Formula	Space group	System	Method	Remark	Result	observed
InGaSeTe	R3m, rhombohedral	2D form, thickness of 3 layers	r2SCAN+D3(BJ)	-	hole conductivity effective mass (directional harmonic mean) 2.022 mₑ	-
intermetallic Fe$_2$CoNi	Pmmm, orthorhombic	-	DFT-PBEsol	-	lattice parameter a 2.481 angstrom; unit-cell parameter b 3.477 angstrom; c 4.995 angstrom	-
RuIr2NiAl4	R-3m	(10-10) surface, 6.0 Å film	DFT (r2SCAN)	-	mean density of states in a window of roughly ±0.2 eV centred on E$_F$ 0.411 states/eV per atom	-
SrAgSF(100)	P4/nmm, tetragonal	d$_{slab}$ = 8.1 Å	rSCAN	-	valence band maximum below the vacuum level 4.03 eV	-
LiNbF$_6$ (lithium niobium fluoride)	R$\bar{3}$, rhombohedral	$\mathrm{Ru_{Nb}}$, on 1 of 4 sublattice sites	HSE06@PBE	doubtful	calculated width of the largest electronic gap close to E$_F$ 3.809 eV	-
HfTa$_2$C$_3$ (hafnium tantalum carbide)	P$\bar{3}$m1, trigonal	$\mathrm{V_{Ta}}^{0}$, calculated in a cell of 24 atoms	DFT-PBE	-	mean outward NN displacement Δr around the defect 0.059 angstrom; largest atomic shift in the host crystal 0.070 angstrom	-
β-tin Si	I41/amd	(110) surface, 10.2 Å film	PET-OMat-S (machine-learned potential)	-	surface formation energy 1.09 J/m²	Si (Fd-3m): surface energy = 1.81 J/m² (single crystal, (110) face, double cantilever beam)
intermetallic TaNbFe$_4$Al$_2$(11$\bar{2}$0)	R$\bar{3}$m, rhombohedral	d$_{slab}$ = 10.4 Å	DFT-PBE	doubtful	nearest-neighbor distance averaged over all atoms 2.504 angstrom; separation of the film's two opposite outermost atomic planes 8.586 angstrom; separation of the closest pair of atoms 2.426 angstrom	-
LaLuO$_3$ (lanthanum lutetium oxide)	P3m1, trigonal	(11$\bar{2}$0) surface, d$_{slab}$ = 3.8 Å	PBE0@PBE	-	electron affinity (EA) 1.03 eV	-
Mg4SnGeO4Se4	Cm	-	DFT-PBEsol	-	average volume per atom 20.6 A^3/atom	-
NbWAlC (niobium tungsten aluminum carbide)	P$\bar{6}$m2, hexagonal	$\mathrm{B_{C}}$, on 1 of 8 sublattice sites	DFT-PBE	-	lattice parameter a 3.084 angstrom; c 13.66 angstrom; doped-site bond distance d$_{avg}$, averaged over the 6 nearest neighbours 2.178 angstrom; relative variation of the volume per atom 0.484 %	-
Al2GaInO6	R3	substitutional Si on the Ga site (SiGa), substitution level 1/4	PET-OMat-S (machine-learned potential)	-	substitution energy E$_{sub}$ -0.47 eV	-